Calculated properties

| Formula | Space group | System | Theory | Remark | ⁴⁷Ti isotropic hyperfine coupling constant [MHz] |
|---|---|---|---|---|---|
| rutile TiO2 | P42/mnm | Tc on Ti's site, charge -2, spin 3/2, about Cs symmetry, nucleus: Ti with 6 O at 2.00 to 2.03 Å, 3.58 Å from the atom with the most spin | HSE06 | hardly checked against measurements for such a metal; this charge is never the stable one; much of the isotropic part may be the PAW potential's error; the orbital term is left out, and may be large | 9.29 |